V$_{2}$WFe (#225); r2SCAN+rVV10 (remark: doubtful: a missing or small moment may come from starting with too little spin, or none); formation energy from the elements 0.02 eV atom⁻¹